Calculated properties

compound; space group; case; theory; work function φ [eV]
Ti3S; Cmcm; (110) surface, 9.4 Å film; hybrid DFT (HSE06); 3.2